Simulation summary

MACE-MPA-0 (machine-learned potential) predicts that N substituting for C (site 2 of 2) in Si8C7Ge (F-43m) (1 in 28) has a substitution energy of -0.13 eV.
DFT (PBEsol) predicts that a substitutional Sb impurity at the Si site (SbSi) in chalcopyrite magnesium silicon arsenide (1 out of 16) has a substitution energy of 1.49 eV.
vdW-DF2 gives a substitutional Ge impurity at the In site (GeIn) in AgHfInS$_4$ (Imma, No. 74) (1 out of 4) a substitution energy of 1.01 eV.
SOGGA gives a substitutional Co impurity at the Si site (CoSi) (next to 4 Si) in GeSi$_2$ (Pmna, No. 53) (1 out of 16) a substitution energy of 1.41 eV.